Simulation summary

| Formula | Symmetry | Case | Functional | Formation energy [eV] |
|---|---|---|---|---|
| hexagonal Mg₁₅Si | #187 | neutral vacant magnesium site (Va_Mg) (site 5 of 5), 48-atom cell, Si-rich | PBEsol | 0.8 |
| Ti6CSb2 | P-62m | neutral N interstitial, 27-atom cell, from the pure elements | PET-OMat-S (machine-learned potential) | -1.8 |